A C atom (bonded to 3 H and C) of intact adsorbed butanal on hydroxylated (-111) surface of monoclinic HfO2 with 2.3 terminal and 2.3 bridging OH groups per nm² (adsorbate coverage of 0.76 per nm²) was studied in PBEsol ΔSCF on r²SCAN+rVV10 geometries (remark: its lab check passed, but had no case like this; a bond of the surface opens), where its C 1s BE (vs. E_vac of the adsorbate-free surface, one-point calibration to experiment) equals 289.75 eV.
aluminum replacing one host atom in the outermost plane of the copper (100) surface was studied in rev-vdW-DF2 (remark: this method missed its lab check on pure metals), where its Al_Cu defect formation energy with chemical potentials from solid Al and solid Cu equals -0.73 eV and its E_seg (vs. equivalent site 5.4 Å deep, negative when this site is preferred) equals -0.01 eV.
Within HSE06, the O_Te substitution with a neighbouring V_Te on the far side of free-standing 1L 2H-MoTe2 (remark: such sites, shapes and spins missed their lab check) is found to have a N_↑ − N_↓ (q = 0) of 0.0 Bohr magnetons, a d_min(O–Mo) in charge state 0 of 2.02 Å, a net atomic charge of O from Bader analysis, charge state 0 of -1.11 e, a d_min(O–Mo) in charge state -1 of 2.02 Å and a net atomic charge of O from Bader analysis, charge state -1 of -1.14 e.
Within r²SCAN+rVV10//rev-vdW-DF2, the surface reaction OH_ads → H_ads + O_ads on the Si termination of IrSi(011) (cell parameters b < a < c) (remark: the same calculation in rev-vdW-DF2 missed its lab check) is found to have an ETS − EIS, with the adsorbed reactant as initial state of 1.53 eV.
the reaction Al(CH3CH(CH2)CH3)F2* → AlF2* + CH3CH(CH2)CH3* on Al/Ir-terminated IrAl(110) was studied in optB88-vdW//rev-vdW-DF2 (remark: the same calculation in rev-vdW-DF2 missed its lab check; an earlier saddle may be higher; no saddle was found on the path), where its barrier along the proposed path, relative to the adsorbed reactant equals 0.50 eV and its highest energy on the proposed pathway, relative to the vapour-phase reactant equals -1.85 eV.
the gas-phase reaction Si(OiPr)4 → Si(OH)(OiPr)3 + propene was studied in transition-state theory on ωB97M(2)//PBE0-D3(BJ) (remark: not checked against measurements), where its log10 k_uni (s⁻¹) in the high-pressure limit at 200 °C equals -13.7, its log10 k_uni (s⁻¹) in the high-pressure limit at 300 °C equals -8.8 and its log10 k_uni (s⁻¹) in the high-pressure limit at 400 °C equals -5.3.
Within B2GP-PLYP-D3(BJ)//ωB97X-D3(BJ), the gas-phase dissociation WF4(NH2) → WF3(NH2) + F (remark: not checked against measurements) is found to have a BDE at 0 K of 5.29 eV.
Within PBEsol + Landauer transport, interstitial C at the Σ9 (221)[1-10] symmetric tilt grain boundary in CsCl-type RuAl (3.75 solute atoms per nm²) (remark: the same calculation in r2SCAN missed its lab check on pure metals' clean boundaries; the solute changed the boundary's structure; may not be converged) is found to have a RA_doped − RA_clean of 0.627 fΩ m², an area-normalized resistance of 1.45 fΩ m², an average electron reflection coefficient of 66.6 % and a G/A (Landauer) of 0.4606 ×10¹⁵ S/m².